| crystal | symmetry | case | method | result |
|---|---|---|---|---|
| Sn2P2Se6 | R-3 | - | r2SCAN+rVV10 | average electron effective mass 0.37 mₑ |
| CsCl-type MgTb | - | - | PBEsol, Reuss's bound at 300 K | Reuss lower bound on the bulk modulus at T = 300 K from GGA-PBEsol 41 GPa |
| BaCaGe | P4/nmm | temperature: 300 | a constant relaxation time in r2SCAN with spin-orbit coupling | intrinsic (undoped) thermoelectric power at 300 K -211 μV/K |
| Cu$_{2}$CsS$_{2}$ | Imm2, No. 44 | - | r2SCAN+rVV10, from the optical spectrum | free-carrier plasma frequency ω$_{p}$ 1.82 eV |
| MgCuIn | F-43m | - | r2SCAN, from the optical spectrum | free-carrier plasma frequency ω$_{p}$ 8.10 eV |
| Os$_{3}$ReLa$_{2}$ | P6$_{3}$/mmc, No. 194 | - | r2SCAN | heat of formation 0.0 eV atom⁻¹ |
| CrSI | P42/mmc | transition: Curie | r2SCAN+rVV10 fit to orders, Monte Carlo | Curie temperature from energy mapping 128 K |
| PtBa | P6$_{3}$/mmc, No. 194 | - | r2SCAN | solar absorptance α$_{s}$ (flat surface) 59 %; quasi-static Q$_{LSPR}$ (−ε$_{1}$/ε$_{2}$) at 633 nm 0.00; optical reflectivity at a wavelength of 633 nm 32 %; T$_{vis}$ (daylight, 10 nm thick film) 54 % |